Simulation summary

crystal & space group & case & method & remark & result \\
\hline
Nb5AlSn2 & I4/mcm, tetragonal & (101) surface plane, 9.2 Å slab & GGA-PBEsol & - & surface energy σ 2.03 J m⁻² \\
GaAl2N2P & P3m1 & (11-20) surface, 6.7 Å film & PET-OMAD-S (machine-learned potential) & - & surface energy σ 0.93 J m⁻² \\
MnFe3Ni3 & R3m, rhombohedral & - & vdW-DF2 & - & electronic density of states near the Fermi level (within about 0.4 eV) 1.495 states/eV per atom; degree of spin polarisation around E_F -16.01 %; highest spin magnetic moment among all atomic sites 1.712 μ_B \\
Sc3PtAu2In3 & P31m, trigonal & Mg replacing In (Mg_In), 1/9 substitution & r²SCAN+SOC & doubtful: it includes the strain energy of another functional's geometry & substitution energy E_sub 0.35 eV \\
W5Si3 & C2/c & Ag substituting for W (15-fold site), 1 in 20 & r²SCAN+SOC & doubtful: it includes the strain energy of another functional's geometry & substitution energy E_sub 1.93 eV \\
KNaH2 & P4/mmm, tetragonal & - & GGA-PBEsol & - & Θ_D (elastic) 387.1 K \\
CoCu4Al5 & C2/m, monoclinic & - & SevenNet-0 (machine-learned potential) & - & volume per atom 13.7 Å3/atom \\
Zr2TiSi2 & P4/mbm, tetragonal & (100) surface plane, 13.6 Å slab & HISS & - & work function φ 3.44 eV \\
Mg4In4Sn & I4/mmm, tetragonal & neutral Sn self-interstitial (Sn_i), 27-atom supercell, elemental reference states & PET-OMat-S (machine-learned potential) & - & E_form 1.70 eV \\
Ti2MnFeRh2Al2 & P-4m2, tetragonal & neutral Mn monovacancy (V_Mn), 32 atoms/cell & HSE06 hybrid DFT & - & electronic density of states near the Fermi level (within about 0.4 eV) 0.050 states/eV per atom; degree of spin polarisation around E_F 5.50 %; cell spin magnetic moment 5 μ_B; highest spin magnetic moment among all atomic sites 3.894 μ_B \\
ScNiSi3 & Cmmm, orthorhombic & (100) surface plane, 7.6 Å slab & vdW-DF-cx & doubtful: it includes the strain energy of another functional's geometry & surface energy σ 1.84 J m⁻² \\
Pb4SnSe4Te & Cm, monoclinic & - & SG4 & doubtful: it includes the strain energy of another functional's geometry & E_f -0.47 eV/atom \\
Ba8AgAs5 & I-4 & Ge substituting for As (site 1 of 2), 5% Ge & MS1 & - & theoretical largest gap near E_F 0.520 eV; theoretical electronic gap between occupied and empty levels 0.000 eV \\
Ni2CuIn & I-4m2 & neutral Ni vacancy (site 2 of 2), 32-atom cell, from the pure elements & HSE06 hybrid DFT & doubtful: it includes the strain energy of another functional's geometry & E_form 0.47 eV \\
rock-salt InAs & Fm-3m & Hg substituting for In, 1 in 16 & HSE06 hybrid DFT & doubtful: this method may have relaxed the cell to another structure than the given one & substitution energy E_sub 0.53 eV \\
Au3In4Sb2 & P3m1, trigonal & neutral In self-interstitial (In_i), 36 atoms/cell & WC & - & electronic density of states near the Fermi level (within about 0.4 eV) 0.345 states/eV per atom \\